Computed values

Crystal	Symmetry	Theory	Effective mass of electrons [m_0]
Rb2LiTcO4	I-4	r²SCAN	2.07